Computed values

r2SCAN gives tetragonal Sn2Pb2SeS3 in I4/mmm, no. 139 a formation energy per atom of -0.53 eV atom⁻¹.
HISS predicts that orthorhombic GaCu2YCa in Imm2, no. 44 (in the CaYIr2Ga lattice) has a theoretical band gap of 0.00 eV.